{"formula": "Cu2AuTaTe4", "sg": "Pma2, No. 28", "xc": "DD-r2SCANH with spin-orbit coupling", "calculated band gap [eV]": 1.48}
{"formula": "InS", "sg": "R3m", "case": "start: r²SCAN", "xc": "GW (G₀W₀@r2SCAN)", "calculated band gap [eV]": 1.82, "experimental value": "InS (orthorhombic, Pnnm): band gap = 2.07 eV (4.2 K)"}